Q: What does transition-state theory on r²SCAN+rVV10 give for the reaction O-Ti(OMe)3* + H2O → O-Ti(OH)(OMe)2* + MeOH (co-reactant's ligand exchange; following O-H* + Ti(OMe)4 → O-Ti(OMe)3* + MeOH; the grafted Ti is bonded to one O and one OH of the surface) on α-cristobalite SiO2(101) with 4.9 single silanols per nm² (1.63 nm² cell) (remark: this method missed its lab check on barriers; the products lie above the transition state)?
A: The log10 of the rate constant of crossing the barrier in s⁻¹ (from the adsorbed state, 100 °C) is 9.1, the log10 of the rate constant of crossing the barrier in s⁻¹ (from the adsorbed state, 200 °C) is 9.7, the log10 of the rate constant of crossing the barrier in s⁻¹ (from the adsorbed state, 300 °C) is 10.1 and the log10 of the rate constant of crossing the barrier in s⁻¹ (from the adsorbed state, 400 °C) is 10.4.

Q: What does transition-state theory on RPBE//r²SCAN+rVV10 give for the reaction Al(CH3)3(g) → Al(CH3)2* + CH3* (dissociative adsorption; Al(CH3)2 goes to the Si rest atom and CH3 to the Si adatom) at an adatom and the nearest rest atom (bare Si and bare Si) on clean adatom-covered Si(111)-(2×2) surface (surface supercell of 1.54 nm²) (remark: r2SCAN+rVV10 missed its lab check on barriers)?
A: The log10 of the rate constant of crossing the barrier in s⁻¹ (from the adsorbed state, 400 °C) is 11.0, the log10 of the rate constant of crossing the barrier in s⁻¹ (from the adsorbed state, 600 °C) is 11.4 and the log10 of the rate constant of crossing the barrier in s⁻¹ (from the adsorbed state, 800 °C) is 11.7.